formula	space group	case	method	remark	hole mass (harmonic mean over directions) [m_e]
PtPbO3	Cmcm, No. 63	at the lattice parameters of BaPtO3	GLLB-SC	-	0.924
r-BN	R3m	at 4.5 GPa	r2SCAN+rVV10	doubtful	0.899
IrMnTiGe	F-43m, No. 216	-	MS2	-	0.375
Zn5PbTe6	P3m1, No. 156	-	PBEsol	-	0.319